Calculated properties

r2SCAN gives a Ge DB (O_3 back-bonds) with added H near the GeO2/Ge(001) interface (distance from interface 2 into the amorphous GeO2: 3.6 Å) (remark: one site in one model; a nearby site is lower; a lower state of another sort isn't counted; a lower structure may be missing; not checked against measurements) a hydrogen binding energy relative to the interstitial 5.0 Å inside amorphous GeO2, with the Fermi level at the germanium valence band maximum (positive if bound) of 1.34 eV, a binding energy of H relative to an interstitial H 5.0 Å into the amorphous GeO2, E_F at midgap of Ge (positive = bound) of 1.47 eV and a H dissociation energy to an interstitial site 5.0 Å into a-GeO2, E_F at the Ge CBM (positive if bound) of 1.55 eV.